Calculated properties

harmonic transition-state theory on rev-vdW-DF2 gives the reaction Ni(iPr-amd)2* → Ni(iPr-amd)* + iPr-amd* on Ni/Si-terminated NiSi(111) (iPr-amd: N,N'-diisopropylacetamidinate) (remark: this method missed its lab check on barriers; the barrier may be far too high, as the path may not begin at the reactant's lowest pose) a log₁₀ of the forward rate constant k<sub>f</sub> (s⁻¹) at 200 °C of 2.7, a log₁₀ of the forward rate constant k<sub>f</sub> (s⁻¹) at 300 °C of 4.4, a log₁₀ of the forward rate constant k<sub>f</sub> (s⁻¹) at 400 °C of 5.5, a common logarithm of the rate constant of the back reaction in s⁻¹ per site, at 300 °C and unit coverages of -19.2 and a log10 of the reactive uptake coefficient per gas-surface collision at T = 300 °C of 0.0.
r2SCAN+rVV10 predicts that trimethylamine adsorbed on methylated amorphous SiO<sub>2</sub> as a model for SiOCH, with 2.8 Si–CH<sub>3</sub> nm⁻² and 1.4 OH nm⁻² (1.45 nm² supercell) (remark: one patch of a glass that a learned potential made; the slab may have a lower form) has a shift in the slab cell's dipole moment caused by adsorption (positive end towards vacuum counted as positive) of 0.23 e Å, a shift in the adsorption energy due to zero-point vibrations of 0.04 eV and a harmonic adsorption entropy at 250 °C and 1 bar of -152 J/(mol K).
r2SCAN+rVV10//rev-vdW-DF2 gives the reaction cyclo[CCH(O)CH2CH2CHCHCH2CH2]* + O* → cyclo[CCH(O)CH2CH2CCHCH2CH2]* + OH* on Ir(111) (remark: not checked against measurements) a ΔE<sub>rxn</sub> (species adsorbed separately) of -0.27 eV.
HSE06-D3(BJ)//r2SCAN+rVV10 predicts that the reaction Al* + 3 F* + 2 HCOOH(g) → Al vacancy + AlF(HCOO)2(g) + 2 HF(g) at a top Al atom (originally bonded to 2 O and 2 F) on amorphous Al<sub>2</sub>O<sub>3</sub> (7.2 F nm⁻²) (1.11 nm² surface cell) (remark: r2SCAN+rVV10 missed its lab check on which materials etch; one patch of a glass that a learned potential made; the surface is metastable, as it has a lower form) has an energy of the overall reaction per atom removed of 3.00 eV.
HSE gives Ga on Ge's site in α-GeSe in Pnma (remark: a charge may not be stable; not checked against measurements) a donor level (+/0) above E<sub>v</sub> of 0.43 eV, a donor level (+/0) below E<sub>c</sub> of 0.93 eV, an acceptor level (0/−) above E<sub>v</sub> of 0.45 eV and an acceptor level (0/−) below E<sub>c</sub> of 0.90 eV.
HISS + transition-state theory with r2SCAN prefactors gives O-vacancy defect in a-In-Ga-Zn-O of metal composition In:Ga:Zn = 1:1:2 (atomic) (N = 162 atoms, sample 3) (remark: a learned potential made the glass; not checked against measurements) a log10 diffusion coefficient (cm²/s) of the defect with charge +2 at T = 100 °C of -24.6, a log10 diffusion coefficient (cm²/s) of the defect with charge +2 at T = 200 °C of -19.2, a log10 diffusion coefficient (cm²/s) of the defect with charge +2 at T = 300 °C of -15.7 and a log10 diffusion coefficient (cm²/s) of the defect with charge +2 at T = 400 °C of -13.3.
harmonic transition-state theory on optB88-vdW//rev-vdW-DF2 predicts that the reaction Al(N(CH3)2)2(Cp)* → Al(N(CH3)2)(Cp)* + N(CH3)2* on Al-terminated RuAl(100) (remark: the same calculation in rev-vdW-DF2 missed its lab check on barriers) has a log₁₀ of the forward rate constant k<sub>f</sub> (s⁻¹) at 200 °C of 5.2, a log₁₀ of the forward rate constant k<sub>f</sub> (s⁻¹) at 300 °C of 6.6, a log₁₀ of the forward rate constant k<sub>f</sub> (s⁻¹) at 400 °C of 7.7, a common logarithm of the rate constant of the back reaction in s⁻¹ per site, at 300 °C and unit coverages of 10.1 and a log10 of the reactive uptake coefficient per gas-surface collision at T = 300 °C of 0.0.
PW6B95-D3(BJ)//ωB97X-D3(BJ) predicts that a silylation intermediate (RhCl(CO)<sub>2</sub> + Si<sub>2</sub>H<sub>6</sub> → Rh(SiH<sub>3</sub>)(CO)<sub>2</sub> + SiH<sub>3</sub>Cl, gas phase) (singlet, whose only reacting bonds are the old Rh-Cl and the new Rh-Si, off the path) (remark: not checked against measurements) has a H − H(separated reactants) at 298 K of -119.2 kJ/mol.